According to PET-OMat-S (machine-learned potential), Ta6Al7 (space group R-3m) has a wavenumber of the lowest-lying optical phonon at the Brillouin zone centre (negative if imaginary) of 77.93 cm-1.
According to PET-OMat-S (machine-learned potential), Ta5Mo4 (space group I4/mmm) has a wavenumber of the lowest-lying optical phonon at the Brillouin zone centre (negative if imaginary) of 99.51 cm-1.
According to PET-OMAD-S (machine-learned potential), ScPd4Au (space group Cmmm) has a wavenumber of the lowest-lying optical phonon at the Brillouin zone centre (negative if imaginary) of 105.9 cm-1.
At the PBEsol level, Ba2GeNAs (space group P2_1/m) shows a wavenumber of the lowest-lying optical phonon at the Brillouin zone centre (negative if imaginary) of 52.47 cm-1.
At the rVV10 level, ZrS2Br2 (space group P-1) shows a wavenumber of the lowest-lying optical phonon at the Brillouin zone centre (negative if imaginary) of 66.16 cm-1.
According to PBEsol, AgSnBi (space group R-3m) has a wavenumber of the lowest-lying optical phonon at the Brillouin zone centre (negative if imaginary) of 37.09 cm-1.
According to PBEsol, Co2Ni3Al2 (space group C2/m) has a wavenumber of the lowest-lying optical phonon at the Brillouin zone centre (negative if imaginary) of 135.7 cm-1.
At the SevenNet-0 (machine-learned potential) level, Sr3Mg2Al4 (space group C2/m) shows a wavenumber of the lowest-lying optical phonon at the Brillouin zone centre (negative if imaginary) of 49.87 cm-1.
At the MACE-MPA-0 (machine-learned potential) level, NiAu8 (space group I4/mmm) shows a wavenumber of the lowest-lying optical phonon at the Brillouin zone centre (negative if imaginary) of 54.35 cm-1.
At the MACE-MPA-0 (machine-learned potential) level, HgPbO3 (space group R-3) shows a wavenumber of the lowest-lying optical phonon at the Brillouin zone centre (negative if imaginary) of 59.35 cm-1.
At the PBEsol level, Pd5Al6 (space group C2/m) (remark: doubtful: it relaxed to a cell whose proportions differ from the given one's by over 8%) shows a wavenumber of the lowest-lying optical phonon at the Brillouin zone centre (negative if imaginary) of 99.57 cm-1.
According to PBEsol, Y6Bi5Te (space group C2/m) has a wavenumber of the lowest-lying optical phonon at the Brillouin zone centre (negative if imaginary) of 49.30 cm-1.
According to PBEsol, LaYO2 (space group R-3m) has a wavenumber of the lowest-lying optical phonon at the Brillouin zone centre (negative if imaginary) of 93.85 cm-1.
According to SevenNet-0 (machine-learned potential), Sr2O5I (space group C2) has a wavenumber of the lowest-lying optical phonon at the Brillouin zone centre (negative if imaginary) of 102.8 cm-1.
According to PBEsol, TaV5W6 (space group Immm) has a wavenumber of the lowest-lying optical phonon at the Brillouin zone centre (negative if imaginary) of 119.5 cm-1.
At the PBEsol level, Ba2AuCu (space group Fm-3m) shows a wavenumber of the lowest-lying optical phonon at the Brillouin zone centre (negative if imaginary) of 54.14 cm-1.